Computed values

MACE-MPA-0 (machine-learned potential) run on Ni2Fe2N in P4/mmm finished: ΔEf = -0.07 eV per atom
r²SCAN run on cubic PbTiO3 in Pm-3m finished: orientationally averaged effective hole mass (harmonic average) = 0.451 m_0
LDA (VWN)+SOC run on NbSSe, 2D form, +0.5% biaxial strain in its plane finished: electronic density of states near the Fermi level (within about 0.2 eV) = 0.901 states/eV per atom
PBEsol run on Al5GaN6 in P31m finished: static k value = 8.9
PBE run on YAlN2 in P4/mmm finished: orientationally averaged effective hole mass (harmonic average) = 0.186 m_0, Hill shear modulus = 131.7 GPa, VRH Young's modulus = 315.4 GPa, elastic stiffness coefficient c11 = 356.3 GPa, elastic stiffness coefficient c12 = 61.44 GPa
HSE06@PBE run on LiGaAsCl in I212121, -1% biaxial strain in the (010) plane finished: calculated energy gap = 1.89 eV
MACE-MPA-0 (machine-learned potential) run on Ba2HfNbO6 in P4/mmm finished: mean atomic volume = 14.6 Å³/atom
PBEsol run on Sc2NBr3 in Ibam, at 3 GPa (remark: doubtful) finished: electron band mass = 1.58 m_0
LDA run on Al2NP in P-6m2, at 4 GPa finished: mean atomic volume = 15.0 Å³/atom
PBEsol run on alpha-boron suboxide finished: ΔEf = -0.73 eV per atom
PET-OMat-S (machine-learned potential) run on PtFeNi6 in Fm-3m finished: Hill shear modulus = 93.37 GPa, VRH Young's modulus = 239.8 GPa, elastic stiffness coefficient c11 = 262.4 GPa, elastic stiffness coefficient c12 = 146.1 GPa, elastic stiffness coefficient c44 = 128.2 GPa
Stillinger-Weber (force field) run on WMoS4, sheet, +3% uniaxial strain in its plane, at right angles to a shortest lattice vector, other dimensions held finished: elastic strain energy = 8.792 meV per atom, uniaxial membrane stress (negative in compression) = 3.248 N/m
PBEsol run on AuGaAl2Sb4 in Cm (remark: doubtful: it includes the strain energy of another functional's geometry) finished: ΔEf = 0.05 eV per atom
WC run on Li2CuAs in Fm-3m, on the lattice of Li2CuSb finished: electronic density of states near the Fermi level (within about 0.2 eV) = 0.341 states/eV per atom, avg. Fermi velocity vF = 5.354 10⁵ m/s
PBEsol run on Gd2O2Se in I4/mmm finished: lowest Γ-point phonon frequency excluding acoustic modes (imaginary reported as negative) = 64.42 cm-1
PBE run on CoGa2Te4 in P-42m finished: ρ_calc = 5.551 g/cm3, average nearest-neighbour interatomic distance = 2.592 angstrom, cell parameter a = 5.964 angstrom, c-axis length = 5.960 angstrom, average distance from the Co site to its 4 nearest neighbors = 2.555 angstrom